First-principles data

MoSiGe (P3212) by MACE-MPA-0 (machine-learned potential) (remark: without LO-TO splitting) => highest phonon wavenumber at q = 0 (without LO–TO splitting) 322 cm⁻¹
Ac2SeSBr2 (P-4m2) by DFT (r2SCAN) => CBM effective mass 0.59 m₀
copper manganese selenide (Cu4MnSe4) (I-42m), under an applied pressure of 4 GPa by DFT (PBEsol) => V/N 17.7 Å³/atom
ordered Cs2Te0.5Se0.5 (P4/mmm) by HISS+SOC => lowest optical-branch frequency at the BZ center (negative for an imaginary mode) 35.97 cm⁻¹
Hf-Ta-Ag compound HfTaAg (P4/nmm) by DFT-LDA => theoretical electronic band gap 0.00 eV
nickel indium selenide (Ni3In2Se2) (R-3m), under biaxial strain of -2.25% in the (11-20) plane by DFT (PBEsol) (remark: without LO-TO splitting) => highest phonon wavenumber at q = 0 (without LO–TO splitting) 349 cm⁻¹
Mg3N2 (R-3c) by DFT (PBEsol) (remark: without LO-TO splitting) => highest phonon wavenumber at q = 0 (without LO–TO splitting) 554 cm⁻¹
TlAlPAs (R3m) by rev-vdW-DF2 (remark: without LO-TO splitting) => highest phonon wavenumber at q = 0 (without LO–TO splitting) 417 cm⁻¹
strontium copper yttrium selenide (SrCuYSe3) (P21/m) by DFT (PBEsol) (remark: doubtful) => static dielectric constant κ 14.9
Au5SiP (P4/mmm) by DFT (PBEsol) => lowest optical-branch frequency at the BZ center (negative for an imaginary mode) 33.20 cm⁻¹
niobium tungsten carbide (NbWC) (P4/nmm) by DFT (PBEsol) => ρ0λ within the basal plane 8.709 10⁻¹⁶ Ω m², ρλ along the c-axis 7.667 10⁻¹⁶ Ω m², ν_VRH 0.273, longitudinal wave velocity of the polycrystalline aggregate 6.383 km/s, polycrystalline transverse sound velocity 3.566 km/s, θD from the mean sound velocity 504.4 K
Ta-Pd-Cu compound TaPdCu (P-6m2) by EAM (force field) => Hill-averaged shear modulus GH 40.66 GPa, isotropic Young's modulus in the Voigt–Reuss–Hill (VRH) scheme 112.3 GPa, c11 212.2 GPa, c12 131.3 GPa, c13 102.9 GPa, c33 334.0 GPa